DFT results

compound	system	method	local moment μ(AlF) (within atomic spheres, t = 99.92 fs) [μB]	local moment μ(AlF) (within atomic spheres, t = 122.37 fs) [μB]
AlN(0001) covered with ¾ F per top-layer Al	recoil ejection of AlF from the surface, kick along the outward normal to the group AlF as a whole, which has 3 Al-N bonds to the surface and whose Al lies 1.67 Å below the highest atom, 1.00 nm² cell at 0 K, one trajectory after a recoil of 13.59 eV	r²SCAN molecular dynamics	0.00	0.01